Computed values

Within MACE-MPA-0 (machine-learned potential), RbLiNb2O6 [R32, rhombohedral] is found to have a lowest optical phonon at the zone centre (negative if imaginary) of -241.2 cm⁻¹.

Within HSE06@PBE, HfSSe [P-3m1, trigonal] (P-3m1 order with 38% unlike pairs) is found to have a calculated band gap of 1.12 eV.

ordered SnS1.5Se0.5 [P3m1, trigonal] was studied in PBE+D3(BJ), where its shear modulus (Hill average) equals 22.66 GPa, its Young's modulus (Hill average) equals 56.21 GPa, its elastic constant C11 equals 120.9 GPa, its elastic constant C12 equals 32.20 GPa and its elastic constant C13 equals 15.03 GPa.

Zr3GeO8 [P-43m] was studied in LAK, where its energy of formation equals -3.35 eV per atom.